| Formula | Space group | Functional | Result |
|---|---|---|---|
| C11H14N2O4 | P-1, no. 2 | r²SCAN with spin–orbit coupling | valence-band spin splitting Δv 0.00 meV; valence-band spin-splitting coefficient α 0.00 eV Å; conduction-band spin splitting 0.00 meV; spin-splitting coefficient αCB 0.00 eV Å |
| FeP2O7 | P21/m | r²SCAN+U | resistivity–mean free path product along the worst axis 199 ×10⁻¹⁶ Ω m²; transport spin polarization Pt -100 % |